Simulation summary

Calculations on Y2NiCu (P21/m) with r²SCAN yield an average distance from the Cu site to its 9 nearest neighbors of 2.857 Å.
With r²SCAN, we obtain for Cu2Al9 (P2_1/c) an average distance from the Cu site to its 9 nearest neighbors of 2.516 Å.